{"formula": "chalcopyrite ZnSiP2", "sg": "I-42d", "case": "(110) surface", "xc": "r2SCAN+rVV10", "valence band maximum below the vacuum level [eV]": 5.80}
{"formula": "rhombohedral calcium magnesium tin nitride (CaMgSn2N4)", "sg": "R-3m", "case": "(01-18)-oriented surface", "xc": "r2SCAN+rVV10", "valence band maximum below the vacuum level [eV]": 4.33}
{"formula": "monoclinic N2OZr2", "sg": "C2/m", "case": "(20-1)-oriented surface", "xc": "DFT-r2SCAN", "valence band maximum below the vacuum level [eV]": 6.14}
{"formula": "ottemannite ditin trisulfide", "sg": "Pnma", "case": "(001)-oriented surface", "xc": "r2SCAN+rVV10", "valence band maximum below the vacuum level [eV]": 5.46, "experiment": "Sn2S3 (Pnma): ionisation energy 4.66 eV (single crystal, 300 K, XPS)"}
{"formula": "cubic cesium protactinium oxide (CsPaO3)", "sg": "Pm-3m", "case": "(100)-oriented surface", "xc": "r2SCAN+rVV10", "valence band maximum below the vacuum level [eV]": 4.20}
{"formula": "rhombohedral aluminum rhodium oxide (AlRhO3)", "sg": "R3c", "case": "(11-20)-oriented surface", "xc": "DFT-r2SCAN", "valence band maximum below the vacuum level [eV]": 5.73}
{"formula": "orthorhombic K-Mg-Sn compound K2MgSn", "sg": "Cmcm", "case": "(010)-oriented surface", "xc": "DFT-r2SCAN", "valence band maximum below the vacuum level [eV]": 2.16}
{"formula": "monoclinic LaWN3 (lanthanum tungsten nitride)", "sg": "C2/c", "case": "(110)-oriented surface", "xc": "DFT-r2SCAN", "valence band maximum below the vacuum level [eV]": 4.90}
{"formula": "wolframite-type gallium orthoniobate", "case": "(010)-oriented surface", "xc": "DFT-r2SCAN", "valence band maximum below the vacuum level [eV]": 7.58}
{"formula": "hexagonal CaO (burnt lime)", "sg": "P63/mmc", "case": "(10-10)-oriented surface", "xc": "DFT-r2SCAN", "valence band maximum below the vacuum level [eV]": 2.75}
{"formula": "tetragonal Cd3GeTe4", "sg": "I-42m", "case": "(102)-oriented surface", "xc": "r2SCAN+rVV10", "valence band maximum below the vacuum level [eV]": 5.03}
{"formula": "Na2ZnSe2", "sg": "Ibam", "case": "(010) surface", "xc": "r2SCAN+rVV10", "valence band maximum below the vacuum level [eV]": 4.96}